{"formula": "gas-phase DEA reaction RuOBr₃ + e⁻ → RuBr₃⁻ + O", "xc": "r2SCAN-D4//ωB97X-D3(BJ)", "remark": "not checked against measurements", "0 K thermochemical threshold energy [eV]": 1.14}
{"formula": "the gas-phase dissociative electron attachment e⁻ + In(vinyl)2 → In(vinyl) + C2H3⁻", "xc": "ωB97M-V//ωB97X-D3(BJ)", "remark": "not checked against measurements", "0 K thermochemical threshold energy [eV]": 0.71}
{"formula": "electron-induced dipolar dissociation of gaseous MoCl₂(NH₂) into MoCl₂⁺ and NH₂⁻", "xc": "PBE0-D3(BJ)//ωB97X-D3(BJ)", "remark": "not checked against measurements", "0 K thermochemical threshold energy [eV]": 11.70}
{"formula": "dissociative electron attachment to gas-phase ZrFCl₂ yielding Cl⁻ and ZrFCl", "xc": "CCSD(T)//ωB97X-D3(BJ)", "remark": "not checked against measurements", "0 K thermochemical threshold energy [eV]": 1.84}